DFT results

Formula	Space group	Functional	Remark	Result
monoclinic C₁₄H₁₄Br₂NbO₄	#15	HSE06	-	calculated minimum direct band gap 2.12 eV
rhombohedral ZrCu₂Br₆	#148	HSE06	-	calculated minimum direct band gap 2.77 eV; calculated SOC-corrected band gap 2.52 eV
Th4NpS10	I4/m	HSE06	-	calculated minimum direct band gap 2.43 eV
cubic perovskite NdAlO3	Pm-3m	HSE06	4f levels left out	calculated minimum direct band gap 4.80 eV
triclinic C₁₅H₁₆N₂O₄	#2	HSE06	-	calculated minimum direct band gap 3.62 eV; calculated SOC-corrected band gap 3.60 eV
monoclinic BeRbI₃	#12	r2SCAN+rVV10	-	calculated minimum direct band gap 4.51 eV; calculated SOC-corrected band gap 4.27 eV
triclinic AgNa₂ICl₆	#1	HSE06	-	calculated minimum direct band gap 1.82 eV; calculated SOC-corrected band gap 1.73 eV; calculated lowest direct energy gap with spin–orbit effects 1.75 eV
MgNb2V2O8	C2	HSE06	-	calculated minimum direct band gap 2.21 eV
monoclinic NbLaBa₂O₆	#12	GW (G₀W₀@r2SCAN)	-	calculated minimum direct band gap 5.05 eV; Z(VBM) 0.75; quasi-particle pole strength at the conduction band bottom 0.80; calculated SOC-corrected band gap 4.94 eV; calculated lowest direct energy gap with spin–orbit effects 5.05 eV
Cs2CdPH	P21/m	HSE06	-	calculated minimum direct band gap 2.36 eV; calculated SOC-corrected band gap 2.32 eV
trigonal Ac₄O₂Se₃F₂	#164	HSE06	-	calculated minimum direct band gap 3.33 eV; calculated SOC-corrected band gap 3.09 eV; calculated lowest direct energy gap with spin–orbit effects 3.14 eV
tetragonal MnHg₂Cs₂Cl₄	#139	HSE06	-	calculated minimum direct band gap 2.47 eV; calculated SOC-corrected band gap 2.23 eV
NaYF4	P4/mmm	HSE06	-	calculated minimum direct band gap 9.46 eV; calculated SOC-corrected band gap 9.21 eV
orthorhombic CrMgO₃	#62	HSE06	-	calculated minimum direct band gap 1.82 eV
orthorhombic VLaSe₃	#62	HSE06	-	calculated minimum direct band gap 0.70 eV
orthorhombic K₈Sb₂Se	#71	HSE06	-	calculated minimum direct band gap 1.16 eV; calculated SOC-corrected band gap 1.01 eV; calculated lowest direct energy gap with spin–orbit effects 1.07 eV
monoclinic Ca₃Cu₂NiP₄O₁₆	#4	HSE06	-	calculated minimum direct band gap 3.88 eV
monoclinic Sn₃Ba₂S₈	#12	HSE06	-	calculated minimum direct band gap 2.15 eV; calculated SOC-corrected band gap 1.95 eV; calculated lowest direct energy gap with spin–orbit effects 2.15 eV
tetragonal ordered RbYbSb₀.₅As₀.₅	#99	HSE06	-	calculated minimum direct band gap 1.65 eV; calculated SOC-corrected band gap 1.09 eV; calculated lowest direct energy gap with spin–orbit effects 1.14 eV
trigonal AgKSO₄	#159	HSE06	-	calculated minimum direct band gap 4.91 eV; calculated SOC-corrected band gap 4.37 eV
monoclinic C₁₀H₁₆ClCuN₄S₂	#15	HSE06	-	calculated minimum direct band gap 4.34 eV; calculated SOC-corrected band gap 4.25 eV
orthorhombic AuRbSe	#51	HSE06	-	calculated minimum direct band gap 2.05 eV; calculated SOC-corrected band gap 1.70 eV; calculated lowest direct energy gap with spin–orbit effects 1.91 eV
monoclinic Fe₂AgBr₈	#12	HSE06	-	calculated minimum direct band gap 0.81 eV
trigonal HoTmO₂CN₂	#156	HSE06	4f levels left out	calculated minimum direct band gap 5.24 eV